DFT results

When Ni6CoFe5 (No. 71) (on the lattice of Fe5CoPt6) is calculated with PBEsol, the total magnetic moment per atom is 1.7 μ_B/atom.
We ran BEEF-vdW on Pb3Ni2O5 (Cmmm) and found that its total magnetic moment per atom is 0.1 μ_B/atom.
When Ga2Co3Ni3 (No. 47) is calculated with optB88-vdW, the total magnetic moment per atom is 0.6 μ_B/atom.
When Pd4FeMn3 (No. 10) (+1% biaxial strain in the (001) plane, other dimensions held) is calculated with r2SCAN, the total magnetic moment per atom is 2.1 μ_B/atom.
We ran HSE06 on Ni2Pd2CoMn (No. 10) (+1.5% uniaxial strain along [010]) and found that its total magnetic moment per atom is 1.5 μ_B/atom.
We ran rev-vdW-DF2 on alpha-TiCl3 and found that its total magnetic moment per atom is 0.2 μ_B/atom.
We ran r2SCAN on AlNiMn6 (No. 200) and found that its total magnetic moment per atom is 2.8 μ_B/atom.
We ran DSH on KNaMnH6 (P42/mmc) and found that its total magnetic moment per atom is 0.3 μ_B/atom.
We ran HSE06 on AuGdMg2 (No. 139) and found that its total magnetic moment per atom is 0.0 μ_B/atom.
When PVO4 (Cmcm) is calculated with PBEsol, the total magnetic moment per atom is 0.3 μ_B/atom.
We ran r2SCAN on FeTlAl (I4mm) and found that its total magnetic moment per atom is 0.8 μ_B/atom.
When FeMnRb2C6N6 (No. 225) (+1% uniaxial strain along [111]) is calculated with optB86b-vdW+SOC, the total magnetic moment per atom is 0.1 μ_B/atom.
We ran PBEsol on Mg2Cu3Si-type Co3Mn2Ge (-1.5% biaxial strain in the (11-20) plane) and found that its total magnetic moment per atom is 1.6 μ_B/atom.
We ran r2SCAN on CsCl-type CoSi (No. 221) (+1% uniaxial strain along [111]) and found that its total magnetic moment per atom is 0.5 μ_B/atom.
When Ti2MnPt2CoAl2 (C222) (P-4m2 order) is calculated with r2SCAN, the total magnetic moment per atom is 0.2 μ_B/atom.
In the lab, Ni0.75Pt0.25 (alloy) shows a saturation moment per atom of 0.44 μB. When PtNi3 (I4/mmm) (spins ferromagnetic) is calculated with r2SCAN, the total magnetic moment per atom is 0.7 μ_B/atom.
When FeAs3O7 (No. 20) is calculated with AM05 (remark: not the ground state), the total magnetic moment per atom is 0.2 μ_B/atom.
We ran TASK on VBiCl6 (No. 148) and found that its total magnetic moment per atom is 0.2 μ_B/atom.
We ran HSE06 on VCsS2O8 (No. 12) and found that its total magnetic moment per atom is 0.2 μ_B/atom.
We ran WC on CdNi8 (No. 139) and found that its total magnetic moment per atom is 0.4 μ_B/atom.
When BaAg2MnS4 (I222) is calculated with r2SCAN, the total magnetic moment per atom is 0.4 μ_B/atom.
We ran optB88-vdW on MnCo2Ir2ZnGa2 (P4mm) and found that its total magnetic moment per atom is 0.5 μ_B/atom.
We ran PBEsol on CoSmGe (No. 129) and found that its total magnetic moment per atom is 2.0 μ_B/atom.
When NiO2 (No. 136) is calculated with rVV10+SOC, the total magnetic moment per atom is 0.2 μ_B/atom.